Computed values

With HSE06 hybrid DFT, we obtain for Hf$_{2}$ZrGeO$_{8}$ (#121) a computed minimum direct energy gap of 6.11 eV, a density of 8.29 g/cm³ and a decomposition energy (negative if stable) of 15 meV/atom.

Calculations on ordered Mg$_{0.5}$Cd$_{0.5}$O (#166) with HSE06 hybrid DFT yield a computed minimum direct energy gap of 3.48 eV and a computed band gap with SOC of 2.98 eV.

As measured, AlSb (F-43m) has a smallest direct gap of 2.3 eV (zincblende, 295 K, critical point E0, electroreflectance) and a band gap of 1.6 eV (sphalerite, 298 K). Calculations on zinc-blende AlSb with HSE06 hybrid DFT yield a computed minimum direct energy gap of 2.24 eV and a computed band gap with SOC of 1.55 eV.

With HSE06 hybrid DFT, we obtain for BeGeAs2 (I-42d) a computed minimum direct energy gap of 1.71 eV and a computed band gap with SOC of 1.18 eV.